Computed values

According to HSE06 hybrid DFT, Au2Pt3 [P-3m1] has an energy of formation of 0.04 eV/atom.
At the r²SCAN+D3(BJ) level, LuKTe2 [R-3m] (remark: doubtful: it includes the strain energy of another functional's geometry) shows an energy of formation of -1.59 eV/atom.
According to r²SCAN+rVV10, MnPtS4 [P2/m] (remark: not the ground state) has an energy of formation of -0.68 eV/atom.
According to DFT (PBEsol), Sc2Si3 [Imm2] has an energy of formation of -0.61 eV/atom.
At the DFT-LDA level, As2OSe2 [P21] (remark: doubtful: it includes the strain energy of another functional's geometry) shows an energy of formation of -0.47 eV/atom.
At the AM05 level, HfZnN2 [I-42d] (remark: doubtful: it includes the strain energy of another functional's geometry) shows an energy of formation of -0.89 eV/atom.
At the DFT-LDA level, ordered ZnPbAs0.5PSb0.5 [C2] (remark: doubtful: it includes the strain energy of another functional's geometry) shows an energy of formation of 0.07 eV/atom.
According to DFT (PBEsol), AgZrPO5 [C2/c] has an energy of formation of -2.34 eV/atom.
According to MACE-MPA-0 (machine-learned potential), HgMg2STe2 [Imm2] has an energy of formation of -0.71 eV/atom.
At the DFT (PBEsol) level, PdCoGe2Si2 [R-3m] shows an energy of formation of -0.34 eV/atom.
At the optB86b-vdW level, Al4CdAs4Te [R3m] (remark: doubtful: it includes the strain energy of another functional's geometry) shows an energy of formation of -0.41 eV/atom.
At the TPSS level, Ga7Pd [Fm-3m] shows an energy of formation of -0.13 eV/atom.
According to PET-OMAD-S (machine-learned potential), CuMgBaAs2 [I-4m2] has an energy of formation of -0.69 eV/atom.
According to r²SCAN+SOC, ZnGa6La [P4/mmm] has an energy of formation of -0.37 eV/atom.
According to DFT-LDA, HgZn2Se2Te [Cm] has an energy of formation of -0.40 eV/atom.
At the DFT (PBEsol) level, TaCu3S2Te2 [Cmm2] shows an energy of formation of -0.42 eV/atom.
At the r2SCAN meta-GGA level, Zr5GeTa2C2 [I4/mmm] shows an energy of formation of -0.05 eV/atom.
According to DFT-LDA, K2AuCuSe2 [C2/m] has an energy of formation of -0.66 eV/atom.
According to r2SCAN meta-GGA, ordered Mg0.25Cd0.25Zn0.5Te0.25Se0.75 [Cm] has an energy of formation of -0.88 eV/atom.
At the DFT (PBEsol) level, SnPb5S5Te [P3m1] shows an energy of formation of -0.44 eV/atom.
According to RPA@r²SCAN, scandium orthoaluminate [R32] has an energy of formation of -3.54 eV/atom.
At the GAM level, ordered CsCd0.5Zn0.5F3 [Fm-3m] shows an energy of formation of -2.58 eV/atom.
At the r²SCAN+rVV10 level, TiZr2Si2 [P4/mbm] shows an energy of formation of -0.91 eV/atom.
According to DFT-LDA, ZnLiNaGeSe4 [Pc] (remark: doubtful: it includes the strain energy of another functional's geometry) has an energy of formation of -0.69 eV/atom.
At the r2SCAN meta-GGA level, HfZnSb [P4/nmm] shows an energy of formation of -0.38 eV/atom.
At the HSE06 hybrid DFT level, K2OsO2Cl4 [I4/mmm] shows an energy of formation of -1.33 eV/atom.
According to PBEsol+D3, BaZnBiF [P4/nmm] has an energy of formation of -1.81 eV/atom.
According to DFT-LDA, SnTa5 [Cmmm] (remark: doubtful: it includes the strain energy of another functional's geometry) has an energy of formation of -0.02 eV/atom.
At the RPA@r²SCAN level, AuTi2B2 [Cmmm] shows an energy of formation of -0.74 eV/atom.
According to DFT (PBEsol), ordered Cd0.25Zn0.75Se0.25Te0.75 [Amm2] has an energy of formation of -0.44 eV/atom.
According to TPSS, Al3AgTi4 [Pmmm] has an energy of formation of -0.29 eV/atom.
According to HSE06 hybrid DFT, SnZrS3Se [C2/m] has an energy of formation of -0.98 eV/atom.